Relaxed structures from a DFT study of these cases:
- the reaction Si(OiPr)3* + iPrOH(g) → Si(OiPr)4* + H* (on O) at a top Si atom (originally bonded to 4 O) on amorphous SiO2 with 1.4 free OH per nm²
- the reaction Si(OiPr)4* + 4 H* (on O) → Si vacancy holding 4 H + Si(OiPr)4(g) at a top Si atom (originally bonded to 4 O) on amorphous SiO2 with 1.4 free OH per nm²
- the reaction Si* + 4 iPrOH(g) → Si vacancy holding 4 H + Si(OiPr)4(g) at a top Si atom (originally bonded to 4 O) on amorphous SiO2 with 1.4 free OH per nm²
- a top Si atom (originally bonded to 4 O) carrying 3 OiPr (the surface has 3 H on its O atoms) on amorphous SiO2 with 1.4 free OH per nm²
- a top Si atom (originally bonded to 4 O) carrying 4 OiPr (the surface has 4 H on its O atoms) on amorphous SiO2 with 1.4 free OH per nm²

They can include metastable forms and reference structures, such as a clean host or a free molecule. Learned potentials proposed many of the starting structures, and made any amorphous part.

A slab (C12H40O62Si29), relaxed in r2SCAN+rVV10 with the first 34 atoms held:
143
Lattice="12.0481 0 0 -0.1842 12.0409 0 0 0 30" pbc="T T F"
H 6.495 8.504 6
H 1.397 2.37 6.221
H 5.891 4.253 6.189
H 11.44 11.547 6.236
O 0.269 11.591 6.618
O 0.771 2.226 6.933
O 8.161 3.645 7.092
H 10.633 4.226 7.212
Si 6.606 3.958 7.436
Si 6.571 8.685 7.449
Si 0.771 0.764 7.654
O 7.192 10.182 7.744
H 2.94 4.14 7.884
Si 9.444 3.98 8.027
O 5.941 2.668 8.148
O 7.549 7.546 8.092
O 5.076 8.57 8.086
O 2.237 0.405 8.21
O 6.488 5.182 8.481
O 9.145 0.083 8.704
O 11.695 0.874 8.784
O 9.067 5.368 8.81
O 3.884 10.753 8.875
O 9.703 2.679 8.951
Si 7.654 6.183 8.968
Si 7.948 10.878 9.001
Si 3.326 0.06 9.346
Si 10.2 1.178 9.301
Si 4.285 9.267 9.312
O 8.806 9.659 9.647
O 2.968 8.441 9.835
O 6.863 11.426 10.101
O 5.329 9.28 10.562
O 2.308 11.819 10.685
Si 3.043 4.291 9.374
O 3.106 5.883 9.538
O 4.47 1.137 9.634
Si 5.365 2.457 9.624
O 4.414 3.689 10.028
O 1.813 3.67 10.244
O 6.691 2.333 10.542
O 7.351 6.414 10.541
Si 2.896 7.042 10.618
O 10.348 1.043 10.88
O 1.462 6.875 11.321
Si 9.121 9.454 11.258
O 9.082 3.178 11.624
O 11.741 3.156 11.692
O 4.146 7.094 11.652
O 10.563 10.047 11.658
Si 7.039 11.521 11.704
Si 7.665 2.441 11.795
Si 1.296 3.346 11.758
O 9.02 7.913 11.773
Si 10.432 2.278 11.938
Si 5.049 8.42 11.942
Si 7.683 6.98 12.023
Si 1.978 0.295 12.149
O 7.973 10.272 12.073
O 8.121 0.839 12.194
O 1.987 1.938 12.225
H 10.824 6.817 12.486
O 6.466 7.933 12.52
O 0.279 11.834 12.463
O 5.724 11.792 12.597
O 1.537 4.66 12.725
O 11.362 6.042 12.699
Si 0.938 6.199 12.703
O 4.227 9.379 12.92
O 6.838 2.995 13.021
Si 11.239 10.739 12.979
O 7.894 5.831 13.122
O 2.801 11.678 13.234
O 10.32 1.598 13.364
O 0.005 9.573 13.75
Si 9.089 0.563 13.927
O 1.385 7.245 13.863
Si 3.549 10.421 13.948
O 9.996 11.313 13.905
H 10.254 5.159 14.05
H 4.441 5.197 14.186
H 3.789 6.839 14.254
Si 5.961 11.99 14.26
O 7.549 11.61 14.396
H 0.484 2.057 14.635
Si 7.104 2.623 14.595
H 5.506 6.562 14.595
Si 1.072 8.681 14.597
O 9.659 4.811 14.732
Si 8.13 5.354 14.699
C 4.502 6.153 14.711
O 5.944 1.476 14.844
O 8.498 1.838 14.836
O 2.445 9.557 14.762
H 9.313 9.478 14.94
O 4.775 11.043 14.853
H 2.013 2.87 15.052
O 9.51 8.553 15.137
O 7.17 4.105 15.232
C 1.122 2.387 15.458
H 10.399 8.549 15.527
H 8.351 7.355 15.609
O 7.788 6.557 15.707
H 0.078 4.236 15.786
H 1.431 1.508 16.03
O 0.359 8.412 16.012
H 10.455 2.471 16.122
C 4.18 5.998 16.178
O 2.844 5.457 16.256
C 0.355 3.337 16.356
H 3.592 8.048 16.505
H 4.865 5.271 16.627
H 0.63 7.651 16.587
H 5.3 7.703 16.836
C 11.149 2.714 16.925
C 4.284 7.314 16.926
H 10.387 5.829 17.284
H 11.404 1.808 17.481
O 1.203 3.722 17.455
H 10.649 3.407 17.603
Si 1.965 5.146 17.574
H 4 3.038 17.701
O 0.875 6.382 17.661
H 10.455 7.557 17.675
H 4.056 7.185 17.985
C 10.553 6.55 18.086
H 5.235 3.981 18.563
C 4.399 3.289 18.686
C 11.918 6.362 18.715
H 9.771 6.417 18.835
O 2.801 5.103 18.964
H 4.777 2.37 19.138
H 11.962 5.376 19.194
H 0.218 8.415 19.238
C 3.328 3.905 19.568
H 2.501 3.195 19.676
C 0.22 7.436 19.723
H 1.209 7.255 20.144
H 11.537 7.452 20.533
H 4.667 5.016 20.828
C 3.855 4.293 20.932
H 4.237 3.416 21.457
H 3.066 4.744 21.535

A slab (C12H40O62Si29), relaxed in r2SCAN+rVV10 with the first 34 atoms held:
143
Lattice="12.0481 0 0 -0.1842 12.0409 0 0 0 30" pbc="T T F"
H 6.495 8.504 6
H 1.397 2.37 6.221
H 5.891 4.253 6.189
H 11.44 11.547 6.236
O 0.269 11.591 6.618
O 0.771 2.226 6.933
O 8.161 3.645 7.092
H 10.633 4.226 7.212
Si 6.606 3.958 7.436
Si 6.571 8.685 7.449
Si 0.771 0.764 7.654
O 7.192 10.182 7.744
H 2.94 4.14 7.884
Si 9.444 3.98 8.027
O 5.941 2.668 8.148
O 7.549 7.546 8.092
O 5.076 8.57 8.086
O 2.237 0.405 8.21
O 6.488 5.182 8.481
O 9.145 0.083 8.704
O 11.695 0.874 8.784
O 9.067 5.368 8.81
O 3.884 10.753 8.875
O 9.703 2.679 8.951
Si 7.654 6.183 8.968
Si 7.948 10.878 9.001
Si 3.326 0.06 9.346
Si 10.2 1.178 9.301
Si 4.285 9.267 9.312
O 8.806 9.659 9.647
O 2.968 8.441 9.835
O 6.863 11.426 10.101
O 5.329 9.28 10.562
O 2.308 11.819 10.685
Si 3.042 4.291 9.375
O 4.467 1.139 9.638
Si 5.364 2.459 9.622
O 3.078 5.88 9.566
O 4.418 3.695 10.027
O 1.818 3.634 10.229
O 6.694 2.325 10.536
O 7.339 6.404 10.539
Si 2.87 7.051 10.636
O 10.359 1.054 10.883
O 1.441 6.894 11.348
Si 9.123 9.454 11.257
O 9.085 3.184 11.619
O 10.56 10.062 11.648
O 11.755 3.176 11.711
O 4.122 7.103 11.672
Si 7.045 11.523 11.701
Si 7.671 2.443 11.783
Si 1.317 3.349 11.755
O 8.987 7.932 11.767
Si 10.445 2.294 11.929
Si 5.043 8.419 11.942
Si 7.684 6.986 12.012
Si 1.978 0.292 12.149
O 7.979 10.285 12.079
O 8.134 0.844 12.2
O 1.986 1.936 12.246
O 6.451 7.916 12.524
O 0.281 11.836 12.462
O 5.735 11.802 12.6
O 1.612 4.657 12.71
O 11.379 6.063 12.684
Si 0.93 6.186 12.723
O 4.234 9.402 12.91
O 6.832 2.989 13.009
Si 11.247 10.73 12.969
O 7.895 5.829 13.111
O 2.8 11.683 13.243
H 10.886 5.497 13.301
O 10.327 1.636 13.373
O 0.016 9.567 13.737
Si 9.097 0.573 13.912
O 1.401 7.214 13.905
O 10.006 11.332 13.891
Si 3.543 10.419 13.95
Si 5.966 11.984 14.26
O 7.56 11.636 14.409
O 9.69 4.612 14.499
H 4.136 5.586 14.55
H 4.056 7.345 14.468
H 3.08 2.62 14.561
Si 7.084 2.619 14.581
Si 8.194 5.287 14.633
Si 1.072 8.665 14.601
H 9.774 3.67 14.705
H 5.624 6.548 14.671
O 5.945 1.47 14.848
O 8.51 1.875 14.827
O 2.448 9.547 14.763
H 0.476 2.692 14.888
C 4.57 6.509 14.94
O 4.777 11.044 14.853
H 9.326 9.538 15.07
O 7.169 4.107 15.213
H 1.925 4.673 15.354
O 9.507 8.707 15.525
C 3.16 2.942 15.601
H 8.602 7.313 15.585
H 4.085 3.511 15.715
O 8.094 6.473 15.693
H 10.467 8.682 15.686
C 0.657 3.034 15.911
C 1.969 3.787 16
O 0.305 8.466 16.003
H 3.227 2.055 16.234
H 11.873 3.673 16.213
C 4.407 6.618 16.439
H 0.68 2.159 16.565
H 0.546 7.761 16.647
H 4.699 8.742 16.557
O 2.995 6.716 16.719
H 6.172 7.782 16.829
H 4.807 5.711 16.913
H 10.494 5.532 16.995
C 5.099 7.835 17.017
O 2.165 4.219 17.362
H 10.198 7.152 17.638
Si 2.225 5.786 17.795
O 0.75 6.503 17.785
C 10.437 6.122 17.91
H 4.928 7.894 18.094
H 9.615 5.738 18.517
C 11.739 6.068 18.676
H 11.954 5.03 18.963
H 5.437 5.206 19.082
O 2.834 5.816 19.293
H 3.404 3.839 19.454
H 11.537 7.985 19.619
C 11.737 6.951 19.907
C 3.529 4.777 20.004
C 5.001 5.132 20.079
H 0.652 6.909 20.415
H 5.55 4.369 20.635
H 5.133 6.091 20.584
H 10.958 6.63 20.601
H 1.831 4.411 21.283
C 2.891 4.654 21.373
H 2.985 5.597 21.917
H 3.377 3.869 21.954

A slab (C12H40O62Si29), relaxed in r2SCAN+rVV10 with the first 34 atoms held:
143
Lattice="12.0481 0 0 -0.1842 12.0409 0 0 0 30" pbc="T T F"
H 6.495 8.504 6
H 1.397 2.37 6.221
H 5.891 4.253 6.189
H 11.44 11.547 6.236
O 0.269 11.591 6.618
O 0.771 2.226 6.933
O 8.161 3.645 7.092
H 10.633 4.226 7.212
Si 6.606 3.958 7.436
Si 6.571 8.685 7.449
Si 0.771 0.764 7.654
O 7.192 10.182 7.744
H 2.94 4.14 7.884
Si 9.444 3.98 8.027
O 5.941 2.668 8.148
O 7.549 7.546 8.092
O 5.076 8.57 8.086
O 2.237 0.405 8.21
O 6.488 5.182 8.481
O 9.145 0.083 8.704
O 11.695 0.874 8.784
O 9.067 5.368 8.81
O 3.884 10.753 8.875
O 9.703 2.679 8.951
Si 7.654 6.183 8.968
Si 7.948 10.878 9.001
Si 3.326 0.06 9.346
Si 10.2 1.178 9.301
Si 4.285 9.267 9.312
O 8.806 9.659 9.647
O 2.968 8.441 9.835
O 6.863 11.426 10.101
O 5.329 9.28 10.562
O 2.308 11.819 10.685
Si 3.036 4.286 9.372
O 4.469 1.139 9.636
Si 5.363 2.46 9.624
O 3.07 5.877 9.552
O 4.411 3.692 10.026
O 1.806 3.636 10.224
O 6.693 2.337 10.539
O 7.338 6.391 10.542
Si 2.883 7.045 10.627
O 10.373 1.067 10.882
Si 9.119 9.446 11.261
O 1.459 6.883 11.354
O 9.083 3.197 11.615
O 4.143 7.093 11.648
O 11.729 3.233 11.704
O 8.99 7.912 11.736
O 10.555 10.045 11.675
Si 7.044 11.528 11.702
Si 7.666 2.454 11.791
Si 1.308 3.343 11.751
Si 10.438 2.304 11.935
Si 5.049 8.416 11.941
Si 7.681 6.978 12.02
H 10.987 5.429 12.146
O 7.973 10.281 12.075
Si 1.973 0.277 12.152
O 8.132 0.851 12.193
O 1.945 1.92 12.223
O 6.457 7.921 12.527
O 0.294 11.783 12.485
O 5.729 11.809 12.592
O 1.615 4.652 12.697
Si 0.959 6.178 12.735
O 11.383 6.025 12.791
O 4.234 9.382 12.916
O 6.837 3.004 13.016
Si 11.225 10.718 13.005
O 7.896 5.824 13.119
O 2.825 11.696 13.228
O 10.325 1.641 13.365
O -0.073 9.553 13.84
Si 9.095 0.588 13.914
O 1.331 7.225 13.909
Si 3.545 10.421 13.938
O 9.996 11.356 13.9
H 4.346 4.999 14.13
H 3.691 6.642 14.173
H 10.254 5.379 14.282
Si 5.953 11.995 14.255
O 7.547 11.609 14.396
H 5.414 6.38 14.468
Si 7.095 2.632 14.591
C 4.418 5.969 14.626
Si 1.045 8.673 14.643
H 0.448 1.977 14.651
Si 8.069 5.396 14.718
O 2.421 9.563 14.718
H 8.342 9.726 14.664
O 5.939 1.48 14.838
O 8.489 1.846 14.826
O 9.615 4.918 14.847
O 4.775 11.041 14.846
O 8.749 8.868 14.861
H 1.976 2.786 15.079
O 7.158 4.106 15.236
H 9.631 9.077 15.187
C 1.087 2.294 15.478
H 7.97 7.483 15.48
O 7.603 6.594 15.678
H 0.031 4.132 15.835
H 1.397 1.405 16.033
C 4.138 5.851 16.105
O 0.463 8.419 16.108
H 10.417 2.367 16.158
O 2.823 5.269 16.23
C 0.318 3.229 16.392
H 3.504 7.895 16.383
H 4.855 5.159 16.559
H 0.708 7.614 16.623
H 5.226 7.6 16.695
C 4.22 7.19 16.812
C 11.119 2.59 16.96
H 10.401 5.675 17.325
H 11.377 1.67 17.491
O 1.166 3.609 17.493
H 10.51 7.427 17.535
Si 1.959 5.02 17.573
H 3.881 2.86 17.666
H 10.626 3.267 17.66
O 0.902 6.28 17.651
H 4.014 7.088 17.878
C 10.581 6.468 18.051
H 5.202 3.792 18.405
C 4.359 3.13 18.611
C 11.942 6.318 18.7
H 9.795 6.428 18.808
O 2.822 4.991 18.947
H 4.745 2.215 19.065
H 0.23 8.401 19.1
H -0.063 5.364 19.239
C 3.374 3.805 19.549
C 0.237 7.453 19.641
H 2.544 3.119 19.753
H 1.228 7.303 20.072
H 11.555 7.511 20.45
H 4.844 4.923 20.645
C 4.023 4.232 20.849
H 4.42 3.366 21.38
H 3.301 4.737 21.491

A molecule (C12H28O4Si), relaxed in r2SCAN+rVV10:
45
C12H28O4Si
Si -0.001 -0.001 0
O -1.418 -0.001 0.797
C -1.528 -0.446 2.161
C -2.106 -1.847 2.175
C -2.389 0.554 2.904
H -0.525 -0.465 2.61
H -3.098 -1.842 1.717
H -1.464 -2.526 1.614
H -2.198 -2.215 3.198
H -3.381 0.6 2.45
H -2.498 0.265 3.951
H -1.946 1.55 2.862
O 0.633 -1.491 0.136
C 1.943 -1.814 -0.363
C 2.916 -1.848 0.799
C 1.846 -3.141 -1.088
H 2.256 -1.036 -1.073
H 3.922 -2.09 0.452
H 2.605 -2.607 1.52
H 2.941 -0.88 1.298
H 1.512 -3.917 -0.397
H 2.817 -3.43 -1.494
H 1.13 -3.079 -1.908
O -0.305 0.441 -1.534
C -1.302 -0.215 -2.338
C -0.705 -0.45 -3.711
C -2.547 0.649 -2.377
H -1.548 -1.183 -1.88
H 0.192 -1.066 -3.64
H -0.431 0.505 -4.164
H -1.422 -0.951 -4.362
H -2.31 1.62 -2.818
H -2.929 0.805 -1.369
H -3.325 0.175 -2.979
O 1.085 1.048 0.602
C 0.887 2.472 0.54
C 1.725 3.034 -0.592
C 1.259 3.05 1.89
H -0.174 2.676 0.339
H 2.781 2.826 -0.41
H 1.435 2.578 -1.538
H 1.593 4.115 -0.668
H 0.644 2.613 2.678
H 1.119 4.132 1.898
H 2.306 2.832 2.111

A molecule (C12H28O4Si), relaxed in r2SCAN+rVV10:
45
C12H28O4Si
Si -0.463 -0.126 -0.095
O -1.311 -1.326 0.597
C -1.155 -1.65 1.986
C -1.159 -3.16 2.112
C -2.273 -0.998 2.776
H -0.187 -1.263 2.341
H -0.356 -3.601 1.52
H -2.108 -3.557 1.747
H -1.032 -3.462 3.153
H -3.237 -1.38 2.435
H -2.26 0.082 2.632
H -2.17 -1.213 3.842
O -0.569 1.271 0.729
C 0.491 1.963 1.407
C -0.132 2.748 2.543
C 1.228 2.852 0.423
H 1.191 1.222 1.811
H -0.657 2.082 3.229
H -0.849 3.471 2.148
H 0.634 3.287 3.101
H 0.536 3.57 -0.023
H 1.676 2.252 -0.37
H 2.024 3.405 0.926
O -1.135 -0.015 -1.567
C -0.768 0.992 -2.52
C -0.833 0.366 -3.898
C -1.702 2.18 -2.381
H 0.264 1.317 -2.32
H -0.551 1.09 -4.664
H -1.85 0.023 -4.099
H -0.165 -0.493 -3.967
H -2.728 1.868 -2.585
H -1.431 2.967 -3.088
H -1.658 2.584 -1.37
O 1.136 -0.459 -0.144
C 1.658 -1.665 -0.723
C 2.493 -2.371 0.327
C 2.465 -1.298 -1.952
H 0.822 -2.313 -1.017
H 3.318 -1.728 0.64
H 1.889 -2.606 1.205
H 2.906 -3.301 -0.068
H 1.841 -0.779 -2.681
H 2.88 -2.19 -2.425
H 3.29 -0.638 -1.672
